With MACE-MPA-0 (machine-learned potential), we obtain for Sc4PdNi3 (R-3m) (-3% biaxial strain in the (0001) plane, other dimensions held) an E_strain of 23.92 meV atom⁻¹ and a mean in-plane normal stress in the tension-positive convention of -8.257 GPa.